Computed values

Compound, Symmetry, System, Theory, Remark, Result
GaAl5N4P2, Cm, "Ge substituting for P (site 2 of 2), 1 in 8", hybrid DFT (HSE06), "doubtful: a missing or small moment may come from starting with too little spin, or none", theoretical largest energy gap near the Fermi level 0.363 eV; theoretical HOMO-LUMO energy gap ΔEHL 0.000 eV; M_tot per cell 0.000 μ_B; largest local magnetic moment (spin contribution) 0.000 μ_B
TiSi2C3, #156, "Zr(Ti) defect, 1 in 9", ωB97X, -, theoretical largest energy gap near the Fermi level 6.082 eV; theoretical HOMO-LUMO energy gap ΔEHL 6.082 eV